Calculated properties

compound, space group, case, method, result, measured
hexagonal diamond Si, P63/mmc, +1.5% shear strain between [11-20] and [0001], HSE06, theoretical smallest valence-to-conduction band gap at the same k-point 1.672 eV; reciprocal of the direction-averaged inverse hole effective mass 0.259 mₑ; energy relative to the unstrained structure 0.763 meV atom⁻¹; shear stress τ 0.810 GPa, "unstrained Si (diamond, Fd-3m): hole mass 0.52 m_e (300 K); unstrained Si (phase not stated): smallest direct gap 3.4 eV (4.2 K, at the Γ point)"
IrN2, P21/c, -0.5% uniaxial strain along [010], HSE12s, theoretical smallest valence-to-conduction band gap at the same k-point 1.734 eV, -
Mg2ZrTiO6, R3, +2% biaxial strain in the (11-20) plane, HSE06, theoretical smallest valence-to-conduction band gap at the same k-point 5.345 eV; median energy of optical excitations 9.102 eV, -
C6H18AlCl3N2, Pnma, -1% uniaxial strain along [100], HSE06+D3, theoretical smallest valence-to-conduction band gap at the same k-point 7.436 eV; energy relative to the unstrained structure -0.185 meV atom⁻¹; σ_uniaxial (tensile > 0) -0.047 GPa, -
LuLiS2, R-3m, -4.5% biaxial strain in the (0001) plane, SCAN, theoretical smallest valence-to-conduction band gap at the same k-point 3.143 eV, -
tetrapotassium cadmium hexachloride, R-3c, -3% biaxial strain in the (0001) plane, GW (G0W0 from r2SCAN), theoretical smallest valence-to-conduction band gap at the same k-point 6.944 eV, -
Pb2Mg2P3As, C2, on the lattice of Mg2Sn2P3As, HSE06, theoretical smallest valence-to-conduction band gap at the same k-point 1.121 eV; polycrystalline shear modulus in the Voigt-Reuss-Hill approximation 24.05 GPa; Hill Young's modulus E_H 64.38 GPa; Poisson's ratio ν_H in the Hill approximation 0.339; aggregate compressional wave velocity V_P 4.386 km s⁻¹; polycrystalline transverse sound velocity 2.167 km s⁻¹, -
Na3SeO4F, I4/mcm, -, PBEsol, theoretical smallest valence-to-conduction band gap at the same k-point 3.639 eV, -
CdTl2MgF6, P4/mmm, at 6 GPa, HSE06, theoretical smallest valence-to-conduction band gap at the same k-point 5.101 eV; reciprocal of the direction-averaged inverse hole effective mass 1.579 mₑ, -
PtHfO4, Cmmm, started as Cmmm, rev-vdW-DF2, theoretical smallest valence-to-conduction band gap at the same k-point 0.529 eV, -
carbon ditelluride, P42/mnm, -, r2SCAN+rVV10, theoretical smallest valence-to-conduction band gap at the same k-point 1.612 eV, -
BaBi2HfO6, R3, -, WC, theoretical smallest valence-to-conduction band gap at the same k-point 3.010 eV, -
C10H24P2O4, C2/m, -2% uniaxial strain along [001], RS-DDH, theoretical smallest valence-to-conduction band gap at the same k-point 7.092 eV, -
TiHgCu2S4, I-42m, -, HSE06, theoretical smallest valence-to-conduction band gap at the same k-point 1.487 eV; reciprocal of the direction-averaged inverse hole effective mass 0.710 mₑ, -
zircon-type yttrium vanadate, -, -1% biaxial strain in the (100) plane, PBEsol, theoretical smallest valence-to-conduction band gap at the same k-point 2.917 eV, unstrained YVO4 (I41/amd): band gap 3.7 eV (host lattice of activated phosphor)
bismuth tellurium chloride, -, 2D form, PBEsol, theoretical smallest valence-to-conduction band gap at the same k-point 1.802 eV, -
MnMgO2, P21/m, -, HSEsol, theoretical smallest valence-to-conduction band gap at the same k-point 3.741 eV; maximum local spin moment 4.522 μ_B, -
Ag2Na4I5Cl, C2/m, -, HSE12, theoretical smallest valence-to-conduction band gap at the same k-point 3.906 eV, -
GeHF3, P63, at 8 GPa, HSE06+D3, theoretical smallest valence-to-conduction band gap at the same k-point 8.891 eV; reciprocal of the direction-averaged inverse hole effective mass 2.199 mₑ, -
barium hexafluoronickelate(IV), R-3m, -, HSE06, theoretical smallest valence-to-conduction band gap at the same k-point 3.972 eV; reciprocal of the direction-averaged inverse hole effective mass 3.353 mₑ, -
C12H8AgN5O3, C2, -, HSE06+D3(BJ), theoretical smallest valence-to-conduction band gap at the same k-point 3.155 eV, -
C6H12N3OP, R3m, at 4 GPa, r²SCAN, theoretical smallest valence-to-conduction band gap at the same k-point 4.619 eV, -
iodine(V) fluoride, Cmc21, -, MS1, theoretical smallest valence-to-conduction band gap at the same k-point 5.348 eV, -
SnSi3Te8, C2, -, PBEsol, theoretical smallest valence-to-conduction band gap at the same k-point 0.604 eV, -
trilead tetraoxide, Pbam, -1% biaxial strain in the (001) plane, r²SCAN, theoretical smallest valence-to-conduction band gap at the same k-point 1.893 eV, -
pyrochlore-type indium pyrosilicate, -, +3.6% shear strain between [001] and [110], PBEsol, theoretical smallest valence-to-conduction band gap at the same k-point 2.425 eV, -
C2H5N7O4, P21/c, at 0.5 GPa, HSE06+D3(BJ), theoretical smallest valence-to-conduction band gap at the same k-point 3.418 eV, -
stillwellite-type lead borophosphate, -, -, LAK, theoretical smallest valence-to-conduction band gap at the same k-point 5.359 eV, -
WLiNa2O3H3, R3, -, HSE06, theoretical smallest valence-to-conduction band gap at the same k-point 4.814 eV, -
antifluorite dilithium telluride, Fm-3m, -, r²SCAN, theoretical smallest valence-to-conduction band gap at the same k-point 3.772 eV, -
GaSF, P3m1, -, DD-r2SCANH, theoretical smallest valence-to-conduction band gap at the same k-point 5.691 eV, -
carbon dioxide phase III, -, at 2 GPa, PBEsol+D3, theoretical smallest valence-to-conduction band gap at the same k-point 6.950 eV, -